Simulation summary

Q: What does r²SCAN give for MgHg3Se2Te2 (space group Cmm2)?
A: The density is 6.786 g/cm³, the mean distance to the nearest neighbour is 2.685 Å, the lattice constant a is 8.973 Å, the lattice constant b is 8.984 Å, the lattice constant c is 6.309 Å and the mean distance from the Hg site to its 4 nearest neighbours is 2.768 Å.

Q: What does r²SCAN give for orthorhombic NiRu2Cu5 (space group Pmmm, orthorhombic)?
A: The density is 9.950 g/cm³, the mean distance to the nearest neighbour is 2.462 Å, the lattice constant a is 2.462 Å, the lattice constant b is 5.181 Å, the lattice constant c is 7.570 Å and the mean distance from the Ru site to its 12 nearest neighbours is 2.577 Å.